[ωB97M-V/C-PCM//B3LYP-D4] wet-etch step in which aqueous HF₂⁻ breaks the Sc-O bond of the Sc₂O₃ cluster model ScF₂(H₂O)-OSc(OH)₂(H₂O), 3 additional explicit water molecules, 1 M etchant, pathway in which the metal first binds the incoming group (remark: this method missed its lab check; includes the metal's uptake of water; the metal may hold too few waters; forms with a further bridge, which can be much lower, were left out): G(INT3) − G(separated reactants) at 25 °C with the bond intact and a new non-water group bound to the metal = -152.3 kJ mol⁻¹, Gibbs free energy of the fourth transition state (Sc-O bond cleavage) relative to the separated reactants at 25 °C = -136.4 kJ mol⁻¹, G(product complex) − G(separated reactants) at 25 °C = -174.5 kJ mol⁻¹
[rev-vdW-DF2] transition state for diffusion of O into the Si-terminated C49-TiSi2(021) surface, axes a < c < b, the most weakly bound atom of an adsorbed layer of 4.9 O atoms/nm² (4 per cell), with the others left on the surface, between its most stable site on the surface and that up to 2.37 Å deep (remark: the real surface would probably be partly covered by its own adatoms): O z-coordinate relative to the top atoms of the clean slab (positive towards vacuum) = -1.38 Å, closest oxygen–silicon contact distance = 1.68 Å, closest oxygen–titanium contact distance = 1.85 Å, minimum separation between this O and the remaining O adatoms = 2.69 Å, net charge on oxygen (Bader partitioning) = -1.42 e
[optB86b-vdW on r2SCAN geometries] ZrSi2 (space group Cmcm), Na migration by the interstitial mechanism, axes c < a < b (remark: not checked against measurements): Em along [001] = 0.99 eV, in-plane migration barrier, (010) plane = 1.18 eV, Em (3D), upper bound = 3.20 eV, solution energy at the highest saddle point, relative to bulk Na = 5.37 eV
[r2SCAN+rVV10] OH-terminated α-cristobalite SiO₂(101) with 4.9 single Si-OH groups per nm², band of the rock of CH3 bonded to Si (mixed with the antisymmetric Si-C stretch of CH3 bonded to Si; the 2nd highest in wavenumber of 3 such; 2 modes per cell) at the reacting site before the step O-SiMe3* + WF6 → O-WF5* + SiMe3F (earlier: SiMe3(NMe2) binds at O-H and loses NMe2 as HNMe2), 1.6 nm² surface cell (remark: such values missed their lab check in r2SCAN+rVV10): harmonic wavenumber of the lowest mode in the band = 758 1/cm, harmonic wavenumber of the highest mode in the band = 768 1/cm
[r2SCAN on HSE06 geometries] wurtzite AlN (space group P63mc), Pd on Al's site, charge -2, spin 1/2, about Cs symmetry, nucleus: Al with 4 N at 1.82 to 1.92 Å, 3.09 Å from the atom with the most spin (remark: the isotropic part lacks core polarization): a_iso(²⁷Al) = -6.54 MHz, b(²⁷Al) = (A∥ − A_iso)/2 = 0.48 MHz
[transition-state theory on PBEsol with r2SCAN+rVV10's prefactor] single W adatom on Ag-substituted Cu(100) (Ag in 1/4 of the top layer) (remark: not checked against measurements; the adatom is metastable, as it's lower once it enters or rearranges the surface; the added element's arrangement is assumed; the prefactor is assumed, and may be tenfold off): surface exchange rate per path for the adatom at 25 °C = 7.4e+06 s⁻¹, surface exchange rate per path for the adatom at 100 °C = 1e+08 s⁻¹, surface exchange rate per path for the adatom at 250 °C = 2e+09 s⁻¹, surface exchange rate per path for the adatom at 400 °C = 1e+10 s⁻¹
[ωB97M-V//ωB97X-D3(BJ)] gaseous Ti(NMe2)2(SMe), name: bis(dimethylamido)(methanethiolato)titanium (remark: not checked against measurements): EA_adiab = 0.57 eV
[transition-state theory on r2SCAN+rVV10] single palladium adatom at an A-type step, with its square microfacet, on Al(111) (remark: this method missed its lab check on barriers; the adatom is metastable, as it's lower once it enters or rearranges the surface): per-path rate constant for hopping along the foot of the step at 25 °C = 31 s⁻¹, per-path rate constant for hopping along the foot of the step at 100 °C = 5200 s⁻¹, per-path rate constant for hopping along the foot of the step at 250 °C = 1.8e+06 s⁻¹, per-path rate constant for hopping along the foot of the step at 400 °C = 4.5e+07 s⁻¹
[r2SCAN+rVV10] CO₂ on the GaN(0001) surface with 3/4 ML OH and 1/4 ML H₂O on the top Ga atoms, coverage 0.95 × 10¹⁴ cm⁻², molecular state (remark: not checked against measurements; the slab has an unscreened polarization field; the surface is metastable, as it has a lower form; at best metastable, as a reacted form is lower in r2SCAN+rVV10): Ead (negative values indicate attraction to the surface) = -0.31 eV
[r2SCAN+rVV10 with HSE06 band edges] ordered InAs₀.₂₅P₀.₇₅ (space group P4̄3m), point defect Pdᵢ, alloy with an ordered atomic arrangement (remark: a lower state may be missing; unreliable, as a larger cell changes the relaxation energy greatly): Franck-Condon shift dFC for capture of an electron by a center of charge +1 = 0.15 eV, average phonon energy ⟨ħω⟩ for electron trapping at a defect of charge +1 = 26 meV
[PBEsol on rescaled r2SCAN geometries] NbN (space group P6̄m2), point defect Cᵢ, kick-out geometry (lowest energy), C in the N site with the ejected N nearby, 1 N neighbours of C, host N moved off lattice positions, diamond reference (remark: not checked against measurements): dissolution energy neglecting zero-point vibrations = 5.07 eV
[PBE0-D3(BJ)//ωB97X-D3(BJ)] Sn(CH₃O)₃(CH₃) + CH₃OH → Sn(CH₃O)₄ + CH₄ (gas-phase protonolysis): heat of reaction ΔH at 298 K = -17.6 kJ mol⁻¹
[r2SCAN on HSE06 geometries] monoclinic HfO2 (space group P21/c), La on Hf's site next to Ta on Hf's site, charge -1, spin 1/2, about C1 symmetry, nucleus: O with 3 Hf at 2.07 to 2.34 Å, 1 Ta at 2.25 Å and 1 O at 2.38 Å, 2.25 Å from the atom with the most spin: integrated spin magnetization in the atom's Voronoi volume = 0.037 electrons
[PBEsol + Landauer transport] B at the Σ11(332)[11̄0] STGB in bcc W, at interstitial sites, 1.06 atoms nm⁻² of solute (remark: the same calculation in r2SCAN missed its lab check on pure metals' clean boundaries; the functionals differ widely on the added resistance; may not be converged): ΔγGB (specific resistance change from the clean GB) = -0.040 fΩ m², RA product = 1.50 fΩ m², R̄ = 58.0 %, ballistic Landauer conductance per unit area = 0.3880 ×10¹⁵ S/m²
[r2SCAN+rVV10] amorphous Si3N4 with 4.3 F and 4.3 NH per nm², etch step (*N)3SiF + CF4(g) → (*N)2SiF2 + *N(CF3) (CF4 breaking the Si-N back bond), at the Si that starts bonded to F at 1.58, N at 1.73, N at 1.77 and N at 1.80 Å, whose 1.73 Å bond breaks, 1.16 nm² cell (remark: its edge-sharing tetrahedra may be unusually reactive; one patch of a glass that a learned potential made; one site of one small amorphous model; the surface is metastable, as it has a lower form): length of the new silicon–fluorine bond in the reaction product = 1.57 Å, length of the new nitrogen–carbon bond in the reaction product = 1.45 Å
[DD-PBE0 on HSE06 geometries] ZnO, Ag_Zn–Mg_Zn pair, charge +1, spin 1, about C1 symmetry, nucleus: Zn with 4 O at 1.95 to 2.02 Å, 3.41 Å from the atom with the most spin: ⁶⁷Zn quadrupolar coupling constant CQ = 12.7 MHz, integrated spin magnetization in the atom's Voronoi volume = 0.005 electrons
[optB86b-vdW on r2SCAN geometries] NbSi₂ (space group P6₂22), point defect Cu_Si, Δμi ≤ 0 and vacancy E_f ≥ 0 as the only bounds on the rich limits, no limits from other compounds (remark: not checked against measurements): Cu impurity formation energy in the Nb-rich limit, referenced to bulk Cu = 0.31 eV, Cu impurity formation energy in the Si-rich limit, referenced to bulk Cu = 1.11 eV
[GGA-PBEsol] antipolar o-Hf₀.₅Zr₀.₅O₂ (Pbca) doped with 12.5 cat.% Gd and with F on 6.25% of the anion sites, fully relaxed Hf₁₄Zr₁₄Gd₄O₆₀F₄ supercell, one special quasi-random structure (remark: not checked against measurements): relative energy with respect to the ferroelectric Pca2_1 phase = -10.4 meV per formula unit
[r2SCAN+rVV10] clean InP(110), reaction Zn(CH3)2(g) → ZnCH3* + CH3* (dissociative adsorption; ZnCH3 goes to the P atom and CH3 to the In atom) at two top atoms that face each other across a trough (bare In and bare P), 1.47 nm² cell (remark: not checked against measurements): reactant adsorption energy (negative if bound) = -0.99 eV, E_rxn (product vs. separated reactants) = -0.91 eV
[HSE06 on r2SCAN+rVV10 geometries] (Ga, Mo) co-doped TiO₂ in the α-PbO₂ structure (2 Ga and 1 Mo on Ti sites per 16 f.u.), lowest in energy of the arrangements tried, cell shape and volume relaxed (remark: the same calculation in r2SCAN+rVV10 missed its lab check; these methods wrongly put other TiO2 phases below rutile; the α-PbO2-type cell's phonons weren't tested): energy difference ΔE relative to the rutile structure = -4.4 meV per formula unit
[RPBE] zinc substituted for nickel at the (011) twin boundary in MnP-structured NiSi, areal solute density 1/0.66 nm⁻² (remark: not checked against measurements): min E_seg vs. substitutional solute in bulk NiSi (E_seg < 0: segregation favored) = -0.53 eV
[vdW-DF2] ZnEt2 adsorbed on bare tetragonal W2N(001), of the β-Mo2N type, coverage 0.68 per nm², reacted: split into Zn (on W) and 2 × C2H5 (on W), 2 Zn-C bonds opened (remark: the same calculation in r2SCAN+rVV10 missed its lab check; the surface is metastable, as it has a lower form; other products may be lower): reactive adsorption energy from the gas (negative if exothermic) = -2.58 eV
[PBE0-D3(BJ)/SMD//B3LYP-D4] the aqueous reaction SiF(OH)2(CH3) + H3PO4 → CH4 + SiF(OH)2(OP(O)(OH)2), undissociated molecules at 1 mol/L in pure water, no explicit solvent (remark: checked against only a few measurements): Gibbs free energy of reaction at 25 °C = -75.7 kJ mol⁻¹
[HSE06 on r2SCAN geometries] non-crystalline In–Ga–Zn oxide with [In]:[Ga]:[Zn] = 2:1:1, O atom (bonded to 4 In; 3.83 Å from the defect) at interstitial H (charge -1; as a hydroxyl; nearest metals Zn at 2.6 Å, Ga at 2.7 Å, In at 2.7 Å, In at 2.7 Å and Zn at 3.1 Å) (remark: such values missed their lab check; a learned potential made the glass; it may ionize in a larger cell; metals trap two of the electrons, and in HSE06 such forms are almost never as stable as charge +1): C_Q (e²qQ/h) of ¹⁷O = -2.36 MHz
[r2SCAN meta-GGA] threefold-coordinated Ge atom with one dangling bond and three Ge neighbours, near the interface between GeO₂ and Ge(001), 1.5 Å into the Ge from interface 2, total charge 0, reaction: Ge-H + H2O → Ge-OH + H2 (remark: one path at one site in one model; the products have a lower arrangement; not checked against measurements): final-state energy relative to the isolated neutral passivated site and gas-phase H₂O = 0.15 eV
[optB86b-vdW on r2SCAN geometries] RhSi (space group Pnma), Na diffusion via vacancies, substitutional on the Si site, paired with a Si vacancy, b < a < c setting (remark: not checked against measurements; the host rearranges differently round the pair and the lone vacancy): binding energy of the solute–vacancy pair (positive values mean binding) = 0.55 eV
[rev-vdW-DF2//r2SCAN+rVV10] diamond(100)-(2×1), with one H on each dimer atom, after replacing 7.9 H per nm² by Cl, removal of one surface atom as CCl2(g), 1.01 nm² cell (remark: not checked against measurements; an upper bound): lowest removal energy found among the sites, with any ligands supplied by the surface = 9.50 eV
[HSE06-D3(BJ)//r2SCAN+rVV10] CoCl₂(101̄4) with a single CoCl₂ unit added, ligand transfer Cl* + Hacac → acac* + HCl, which hands acac to the added Co atom (originally bonded to 4 Cl), 1.49 nm² supercell (remark: not checked against measurements): reactant adsorption energy before reaction (negative means binding) = -1.45 eV, reaction energy from the separated reactants to the separated products = -0.61 eV, final-state energy before desorption, relative to the separated reactants = -0.92 eV, desorption energy of the gaseous reaction product = 0.31 eV
[rev-vdW-DF2 on r2SCAN+rVV10 geometries] one O atom on free-standing graphene with a divacancy whose 4 rim atoms are replaced by O (remark: barely checked against measurements; a lower site may be missing): Eb (most stable site, vs. free atom, positive when bound) = 3.72 eV, deepest-site energy with respect to half an O₂ molecule = -0.66 eV, energy relative to an adatom on the pristine sheet, at its deepest site = -1.55 eV
[r2SCAN+rVV10//rev-vdW-DF2] HCOO* on Ir(100), supercell area of 1.19 nm²: Ē_f per adsorbate (θ = 8.4 nm⁻², zero of energy: H₂O(g), CH₄(g), H₂(g)) = 1.51 eV, Ē_f per adsorbate (θ = 10.1 nm⁻², zero of energy: H₂O(g), CH₄(g), H₂(g)) = 1.99 eV
[LAK with a full core hole on r2SCAN geometries] amorphous Ga-Zn oxide (Ga:Zn = 2:1), O atom (neighbours Ga at 1.89 Å (which has 4 O), Ga at 1.91 Å (5 O), Ga at 1.98 Å (5 O), Zn at 2.12 Å (4 O); 3.74 Å from the defect) at an O vacancy (charge +2; the missing O was bonded to 2 Ga and 1 Zn; nearest metals Zn at 2.2 Å, Ga at 2.9 Å, Ga at 3.4 Å, Ga at 3.4 Å and Zn at 3.4 Å), 1 eV broadening, energy scale calibrated to ZnO's measured peak (remark: such values missed their lab check; a learned potential made the glass; includes a lasting rearrangement of the glass): oxygen K-edge photoabsorption onset (defined by σ reaching 0.25 Mb) = 532.89 eV, center of gravity of the O K-edge absorption from 528 to 548 eV = 539.12 eV, E_peak (O K-edge XAS, peak 1 of 4) = 535.1 eV, E_peak (O K-edge XAS, 2nd of 4 peaks) = 537.3 eV, photon energy at the 3rd of 4 O K-edge absorption maxima = 540.1 eV, energy of the 4th of 4 peaks in the oxygen K-edge X-ray absorption spectrum = 542.1 eV
[transition-state theory on r2SCAN+rVV10] Si(001)-(2×1) with all other surface sites capped by H, reaction SiCl4(g) → SiCl3* + Cl* (dissociative adsorption) at neighbouring atoms of two dimers in one row (bare Si and bare Si), 2.36 nm² supercell (remark: this method missed its lab check on barriers): log10(k/s⁻¹) from the adsorbed state at 800 °C = 10.4, log10(k/s⁻¹) from the adsorbed state at 1000 °C = 10.7